Compound  Space group  Case  Functional  Remark  Axial ⁹¹Zr hyperfine coupling b (A∥ = a + 2b) [MHz]
monoclinic ZrO2  P21/c  Ge on Zr's site next to Sc on Zr's site, charge 0, spin 1/2, about C1 symmetry, nucleus: Zr with 7 O at 2.04 to 2.29 Å, 6.73 Å from the atom with the most spin  DD-PBE0 on HSE06 geometries  a lower, rearranged state exists; the isotropic part lacks core polarization  -0.24